Computed values

Na2H2Cl3F (Pm, No. 6) was studied in PBEsol, where its energy of mixing ΔE_mix (reference states: NaHF2 and NaHCl2, both in space group Pnnm) equals 20.93 meV per atom.